PBEsol on r2SCAN geometries predicts that amorphous La2Si2O7 with one added Rh atom (charge +1, mean over cells) (remark: not checked against measurements; a learned potential made the glass) has a diffusion barrier for 10 Å of travel starting at the global-minimum site of 2.31 eV.

PBEsol gives interstitial N at the coincidence interface of NiAl(110) with N-terminated wurtzite AlN(000-1) (one solute atom per 0.93 nm², matched at 8:11 surface cells, rotated by 12.4°, AlN strained by 3.7% and -2.7%) (remark: the same calculation in r2SCAN missed its lab check; an idealized interface, with no sites tried inside the AlN; on the faces it's nearly two separate defects; the conductor would break within itself first) a free-surface minus interface segregation energy per solute atom (Rice-Wang, negative = embrittling), with the solute on the NiAl fracture surface of 0.03 eV.

G0W0@ωB97X-D3(BJ)//ωB97X-D3(BJ) gives gaseous Rh(thd) (name: (2,2,6,6-tetramethyl-3,5-heptanedionato)rhodium) (remark: not checked against measurements; a ground state's spin is unsure; spin-contaminated) a binding energy of occupied level 13 counted down from the HOMO, degenerate levels counted once of 13.6 eV, a binding energy of occupied level 14 counted down from the HOMO, degenerate levels counted once of 13.6 eV, a binding energy of occupied level 15 counted down from the HOMO, degenerate levels counted once of 14.1 eV, a binding energy of occupied level 16 counted down from the HOMO, degenerate levels counted once of 14.2 eV, a binding energy of occupied level 17 counted down from the HOMO, degenerate levels counted once of 14.9 eV and a binding energy of occupied level 18 counted down from the HOMO, degenerate levels counted once of 15.1 eV.

B3LYP-D4/C-PCM predicts that the aqueous oxidation of the Si-Si bond of Si(SiH3)F2-SiH3 (a cluster model of silicon) by HO2⁻ (1 further explicit water, etchant at 1 mol/L, multistep oxidation) (remark: this method missed its lab check; with so few waters the barrier may be far off) has a free energy difference at 25 °C between the two points that fix the ωB97M-V barrier (upper minus lower) of 14.4 kJ mol⁻¹.

HSE06 predicts that an Y substitutional on Zr neighboring a Ta substitutional on Zr in baddeleyite (ZrO2) (charge -1, spin 1/2, about C1 symmetry, nucleus: O with 1 Ta at 2.03 Å and 2 Zr at 2.09 to 2.15 Å, 2.03 Å from the atom with the most spin) has a p contribution to the site's PAW-sphere spin magnetisation of -0.001 electrons.

HSE06-D3(BJ)//r2SCAN+rVV10 gives the ligand transfer F* + SiBr4 → Br* + SiFBr3, which hands Br to a top Sc atom (originally bonded to 5 F) on five-coordinate site of ScF3(100) (1.62 nm² cell) (remark: not checked against measurements) an adsorption energy before reaction (negative if bound) of -0.69 eV, a reaction energy from the separated reactants to the separated products of -0.48 eV, a reaction energy before product desorption, relative to the separated reactants of -0.95 eV and a product desorption energy of 0.47 eV.

r2SCAN+rVV10//rev-vdW-DF2 gives WO2Cl2 on tetragonal WSi2(112), Si-terminated, precovered with N(CH3)2 (4.0 nm⁻²) (1.24 nm² cell) (remark: the same calculation in rev-vdW-DF2 missed its lab check on clean surfaces; the surface itself rearranges; the layer rearranges into a higher form than its reference, and a lower one may exist; it may split as it lands) an adsorption energy difference from the bare surface (positive if weaker) of 1.35 eV.

r2SCAN-D4/SMD//B3LYP-D4 gives the aqueous In(OH)2(H2O)-AsH2 + OH⁻ reaction (In–As cleavage, InAs cluster model) (6 further explicit waters, etchant at 1 mol/L, hydrolysis) (remark: this method missed its lab check; includes the metal's uptake of water; the metal may hold too few waters) a ΔG of the reactant complex vs. separated reactants (25 °C) of -50.4 kJ mol⁻¹, a G(TS1) − G(separated reactants) for In–As scission at 25 °C of 48.1 kJ mol⁻¹, a G(INT) − G(separated reactants), bond broken, no new non-aqua group on the metal, 25 °C of 38.2 kJ mol⁻¹, a relative free energy of the second transition structure (H transfer) at 25 °C, with the sum of the isolated reactants set to zero of 39.2 kJ mol⁻¹ and a G(product complex) − G(separated reactants) at 25 °C of 2.9 kJ mol⁻¹.

transition-state theory on RPBE with PBEsol's prefactor predicts that a single Zr adatom at a type-A step edge (square microfacet) of Pd(111) (remark: the same calculation in r2SCAN+rVV10 missed its lab check on barriers; the adatom is metastable, as it's lower once it enters or rearranges the surface; the slab's magnetism may be an artefact; only a scale, as the barrier is under 3 kT) has an on-terrace surface-diffusion hopping rate per path at 25 °C of 2.6e+11 s⁻¹, an on-terrace surface-diffusion hopping rate per path at 100 °C of 4.3e+11 s⁻¹, an on-terrace surface-diffusion hopping rate per path at 250 °C of 7.5e+11 s⁻¹ and an on-terrace surface-diffusion hopping rate per path at 400 °C of 1e+12 s⁻¹.

rev-vdW-DF2 predicts that CCF3 adsorbed on Ir(100) has a Bader charge on the adsorbate (net) of -0.58 e, a change in work function due to adsorption of one adsorbate per 1.19 nm² of 0.28 eV and a highest harmonic wavenumber of the adsorbate of 1147 cm⁻¹.

r2SCAN+rVV10 gives a supported Al_2 cluster on NH2- and NH-covered β-Si3N4(10-10) (4.5 and 4.5 per nm², respectively) (lowest flat-lying form) a min. d(Al–Al), intracluster of 2.55 Å, a nearest-neighbour distance to surface N of 2.05 Å, a Σq_Bader over the cluster atoms of 0.25 e, a μ_spin(cluster), Hirshfeld of 1.6 Bohr magnetons and an E_adh, frozen free-cluster reference (positive = bound) of 1.99 eV.

r²SCAN gives interstitial vanadium diffusion in TiB2 (P6/mmm) a Bader charge of V in the lowest-energy configuration of 0.52 e, a magnetic moment of the vanadium atom in the minimum-energy configuration of 0 Bohr magnetons, a ground-state relaxation volume of 18.4 Å³, a shortest V-Ti distance in the lowest-energy state of 1.76 Å and a shortest V-B distance in the lowest-energy state of 2.02 Å.

DD-PBE0 on HSE06 geometries predicts that interstitial Ir in alpha-Al2O3 (charge +2, spin 1/2, about Ci symmetry, nucleus: Al with 6 O at 1.81 to 2.09 Å, 2.87 Å from the atom with the most spin, mean of 2 alike) has a ²⁷Al quadrupolar coupling constant of 2.91 MHz and a local spin population from Voronoi analysis of -0.002 electrons.

r2SCAN+rVV10 predicts that a slab model of the tetragonal HfO2 (101) surface (P42/nmc, free-standing, 6 cation layers) (indexed on a 3.6 × 3.6 × 5.2 Å cell, bare, doped with 1 Ba for Hf and 1 O vacancy per 45 Å² cell, dopants in the middle layers) (remark: not checked against measurements; includes the doped film's leaving its phase; the k-mesh can miss a band edge) has an electron affinity of the surface with the higher vacuum level of 2.66 eV.

r²SCAN predicts that O vacancy in a-SnO2 (24 sampled sites that can trap electrons, Fermi level at the conduction band minimum) (remark: a learned potential made the glass; not checked against measurements) has a fraction of sites with thermodynamically stable charge state +2 of 96 % and a fraction of sites with thermodynamically stable charge state 0 of 4 %.

PBEsol on r2SCAN geometries gives an extra W atom in organosilicate glass (SiCOH) with two methyl groups to three Si (mean over cells' lowest sites) (remark: not checked against measurements; the glass is a bond-switching model; this method may prefer other sites) an E(+/0) - E_VBM of 2.03 eV.

r2SCAN+rVV10 with spin–orbit coupling gives Al on S's site in free-standing monolayer 1T-HfS2 (remark: such values missed their lab check) an E(2+/+) - E_VBM of 1.05 eV, an E_CBM - E(2+/+) of 0.52 eV and a (+2/+1) charge transition level relative to the vacuum level of -5.59 eV.

DD-PBE0 on HSE06 geometries predicts that interstitial H neighboring an Al substitutional on Hf in HfO2 (Pca2_1) (charge -1, spin 1/2, about C1 symmetry, nucleus: Hf with 7 O at 2.05 to 2.23 Å, 3.44 Å from the atom with the most spin) (remark: hardly checked against measurements for such a metal; this charge is never the stable one; the electron may be partly the host's own; the orbital term is left out, and may be large; the isotropic part lacks core polarization) has a ¹⁷⁷Hf isotropic hyperfine parameter a_iso of 31.7 MHz and a ¹⁷⁷Hf anisotropic hyperfine parameter b (A∥ = a + 2b) of -0.94 MHz.

optB88-vdW on rev-vdW-DF2 geometries predicts that an ordered monolayer of the amine C6H7N (R-NH2 → RNH2*, R = phenyl) on clean wz-ZnO(10-10) surface (3.98 molecules per nm², 2 per cell) (remark: not checked against measurements) has a reaction energy per molecule relative to the uncoated surface and gas-phase molecules (negative = favorable) of -1.77 eV.

rev-vdW-DF2 gives the band of the torsion of OH bonded to Si (one mode per cell) at the reacting site before the step O-Hf(OMe)3* + H2S → O-Hf(OMe)2(SH)* + MeOH (earlier: Hf(OMe)4 monomer binds at O-H and loses OMe as MeOH) on α-cristobalite SiO2(101) with 4.9 single silanols per nm² (1.6 nm² cell) (remark: such values missed their lab check in r2SCAN+rVV10) a band position (harmonic approximation) of 761 cm⁻¹.

RPBE on rescaled r2SCAN geometries gives a single B atom inserted into amorphous TiN (in one cell, at the highest saddle of the easiest endless path, with nearby atoms N 1.43, Ti 2.33, Ti 2.36, Ti 2.38, Ti 2.38, Ti 2.76, Ti 2.84 Å away, without zero-point energy) (remark: not checked against measurements; an unconverged hop may be higher; for H in metallic glasses such barriers are mostly above the measured ones; a learned potential made the glass) a permeation activation energy per atom, from α-rhombohedral B of 1.98 eV.

harmonic transition-state theory on RPBE//rev-vdW-DF2 predicts that the reaction SiHCl3* → SiHCl2* + Cl* on Si-terminated PtSi(011) (axes b < a < c) precovered with 3.8 PF3 per nm² (1.58 nm² cell) (remark: the layer has a lower arrangement that the search missed; the barrier may be too high, as the path starts above the reactants' lowest state; the layer rearranges into a higher form than its reference, and a lower one may exist; the saddle is mainly another motion than the bond's breaking; may be too fast, as any rise to the separated fragments isn't counted; the reactant is unbound in this method, so this means little) has a lg(k_fwd/s⁻¹) at 200 °C of 0.3, a lg(k_fwd/s⁻¹) at 300 °C of 2.3 and a lg(k_fwd/s⁻¹) at 400 °C of 3.8.

ωB97M-V//ωB97X-D3(BJ) gives gaseous Mo(C2Me2)(CO)5 (name: (2-butyne)pentacarbonylmolybdenum) a ΔE_relax (cation, neutral geometry → cation geometry) of -0.38 eV.

LAK on r2SCAN geometries gives heavily vanadium-doped 3C-SiC (F-43m, doping concentration 3.0×10²¹ cm⁻³, 6.25% Si-site substitution) (periodic array of neutral dopants, at the undoped r2SCAN lattice, site symmetry -42m, no spin-orbit coupling) (remark: not checked against measurements; another form is close in energy, and other methods may prefer it) a mean position of the majority-spin V d resonance in the conduction band with respect to the valence band top of 3.15 eV, a lower edge of the majority-spin V d band in the conduction band relative to the VBM of 2.17 eV, a maximum energy of the majority-spin V d-like conduction-band resonance above E_VBM of 4.87 eV, an occupation of the V d level in the conduction band in the majority-spin channel of 0.0 % and a vanadium share of the majority-spin V d band in the conduction band of 63 %.

DD-PBE0 on HSE06 geometries predicts that a Pb substitutional on Ga in β-Ga2O3 (charge 0, spin 1/2, on the Ga site with 6 O at a mean 2.00 Å, about Cs symmetry, nucleus: Pb with 6 O at 2.19 to 2.35 Å, part of the defect and with the most spin) (remark: this charge is never the stable one) has a local spin population from Voronoi analysis of 0.301 electrons.

a mean-field microkinetic model on optB88-vdW//rev-vdW-DF2 (worse than guessing on published processes) predicts that thermal ALD of MoSi2 on the Si-terminated (112) face of MoSi2 in its tetragonal structure (MoO2Cl2 pulse then SiH4 pulse) (doses: 10 Pa for 2 s then 100 Pa for 10 s, with 5 s purges) (remark: this model missed its lab check; some by-products' volatility is assumed; saturation is unsure, as dense layers rebuild the surface; no growth of MoSi2, with solid SiO2 favoured; that may be false, as this functional puts deposition too far uphill) has a net growth per cycle (GPC) of Mo at 100 °C of 0.00 atoms/nm² and a net growth per cycle (GPC) of Si at 100 °C of 0.00 atoms/nm².

r2SCAN on HSE06 geometries gives a Sc substitutional on Si neighboring a P substitutional on C in 4H-SiC (P6_3mc) (4H polytype, charge +1, spin 1/2, on the quasi-cubic site of C and the quasi-cubic site of Si, about Cs symmetry, nucleus: Si with 4 C at 1.86 to 1.88 Å, 1.86 Å from the atom with the most spin, mean of 2 alike) a local spin population from Voronoi analysis of -0.002 electrons.

r2SCAN on r2SCAN+rVV10 geometries predicts that intact adsorbed TaCl5 on Si(100)-2×1 surface saturated with H–Si–Si–NH2 dimers, all oriented the same way within a row (coverage 0.85 per nm²) has an E_vac(with adsorbate) − E_vac(without adsorbate) of 0.87 eV.

r2SCAN+rVV10 predicts that the etch step *Ga + *NH + HF(g) + NH3(g) → *Ga-F + *NH-H + NH3(g) (HF splitting its H-F bond over Ga and NH, with NH3 as the proton's relay) on GaN(10-10), with one NH2 on each top Ga and one H on each top N (0.99 nm² cell) (remark: not checked against measurements) has a ΔE_ads of the co-adsorbed reactant pair (negative if favorable) of -1.22 eV.

r2SCAN on PBEsol geometries predicts that amorphous Ti30Si45N25 (a-Ti30Si45N25) (melt-quenched) (remark: a learned potential made the glass) has a density of states at the Fermi level of 0.41 states/(eV atom).

r2SCAN+rVV10 predicts that a Re substitutional on Ga in cubic GaSb has a minimum Re–Sb interatomic distance in charge state 0 of 2.58 Å, a Re dopant offset from the lattice site at q = 0 of 0.06 Å, a minimum Re–Sb interatomic distance in charge state -1 of 2.56 Å and a Re dopant offset from the lattice site at q = -1 of 0.09 Å.

rev-vdW-DF2 predicts that CH2OH adsorbed on Al/Cu-terminated η2-CuAl(001) (axes b < c < a) has a minimum adsorbate–surface C–Al distance of 2.05 Å, a minimum adsorbate–surface O–Al distance of 1.98 Å, an intramolecular C–H bond length of the adsorbed species of 1.10 Å, an intramolecular C–O bond length of the adsorbed species of 1.51 Å and an intramolecular O–H bond length of the adsorbed species of 0.99 Å.